DFT results

We ran r²SCAN+rVV10 on iodoethane adsorbed on bare TiN(100) surface (surface cell area 1.16 nm²) (remark: not checked against measurements) and found that its adsorption energy of the intact molecule, negative when bound is -0.71 eV.